DFT results

Within DFT-LDA, beta1-Cu3Al (ε_biax = +1% in the (111) plane) is found to have a density of states N(E) averaged over approximately EF ± 0.2 eV of 0.255 states/eV per atom, an average electron speed at the Fermi level of 12.08 10⁵ m/s, an E_strained − E_unstrained of 3.148 meV per atom and an average in-plane stress (σxx + σyy)/2 (tensile > 0) of 4.089 GPa.

Within DFT (PBEsol), Co4Si [I4/m, tetragonal] (uniaxial strain ∥ [001]: -1.5%, transverse dimensions constant) is found to have a density of states N(E) averaged over approximately EF ± 0.2 eV of 1.324 states/eV per atom, a spin polarisation near the Fermi level of -38.97 %, a largest local spin magnetic moment μ_spin of 1.037 μB, an E_strained − E_unstrained of 2.376 meV per atom and a uniaxial tensile stress (negative in compression) of -5.078 GPa.

Within r2SCAN-L, W3Ir [Pm-3n] is found to have a density of states N(E) averaged over approximately EF ± 0.2 eV of 0.972 states/eV per atom.

Within DFT (PBEsol), CuMoF6 [R-3, rhombohedral] is found to have a density of states N(E) averaged over approximately EF ± 0.2 eV of 0.757 states/eV per atom, a spin polarisation near the Fermi level of 100 % and a largest local spin magnetic moment μ_spin of 0.808 μB.

Within DFT (r2SCAN), SrInN [P4/nmm, tetragonal] is found to have a density of states N(E) averaged over approximately EF ± 0.2 eV of 0.162 states/eV per atom.

Sc2HfInC [P4/mmm, tetragonal] (uniaxial strain ∥ [110]: +1.5%, transverse dimensions constant) was studied in TASK, where its density of states N(E) averaged over approximately EF ± 0.2 eV equals 0.364 states/eV per atom.

Within hybrid DFT (HSE06), PtCu2 [P-62m, hexagonal] (keeping the NiCu2 lattice) is found to have a density of states N(E) averaged over approximately EF ± 0.2 eV of 0.248 states/eV per atom.

PdNiAgIn2 [P3m1, trigonal] (external pressure of 4 GPa) was studied in hybrid DFT (HSE06), where its density of states N(E) averaged over approximately EF ± 0.2 eV equals 0.411 states/eV per atom.